Calculated properties

r2SCAN+rVV10 gives the etch step (*Si)(*SiH)2SiH + H2O2(g) → (*SiH)2SiH(OH) + *Si(OH) (H2O2 breaking the Si-Si back bond) on (110)-oriented silicon in which every top surface atom carries one H atom (computational cell spanning 1.25 nm² in the surface plane) a change in supercell dipole along the outward surface normal, from the pre-reaction surface to the post-reaction surface free of gaseous products of 0.17 e Å.